a single Pd adatom on Si(111), with one F on each top Si atom | PBEsol (remark: the same calculation in r2SCAN+rVV10 missed its lab check on metal adatoms; the adatom is metastable, as it's lower once it enters or rearranges the surface; it lies within the top layers, so is no ordinary adatom; an idealized termination) | Eb of the adatom relative to the free atom (negative = bound) -3.910 eV
vanadium on Mo's site in free-standing monolayer MoSi2N4 | HSE06 | favored charge state with the Fermi energy at the gap centre -1 e | highest thermodynamically stable charge state 0.00 e | lowest thermodynamically stable charge state -1 e
cubic zinc-blende GaN with 25% of the cations substituted by Zn and 8.33% by Mo, fully relaxed Ga₃₂Zn₁₂Mo₄N₄₈ supercell, one special quasi-random structure | r²SCAN+rVV10 (remark: not checked against measurements; an electronic state is unsure; a structure has almost no gap, so the k-mesh may be too coarse) | total energy difference with respect to the wurtzite phase -35.0 meV per formula unit
gaseous SMe, name: methanethiyl radical | G0W0@ωB97X-D3(BJ)//ωB97X-D3(BJ) (remark: not checked against measurements) | binding energy of the occupied level numbered 1 from the HOMO, degenerate sets counted once 9.3 eV | binding energy of the occupied level numbered 2 from the HOMO, degenerate sets counted once 9.8 eV | binding energy of the occupied level numbered 3 from the HOMO, degenerate sets counted once 10.9 eV | binding energy of the occupied level numbered 4 from the HOMO, degenerate sets counted once 12.9 eV | binding energy of the occupied level numbered 5 from the HOMO, degenerate sets counted once 13.3 eV | binding energy of the occupied level numbered 6 from the HOMO, degenerate sets counted once 15.1 eV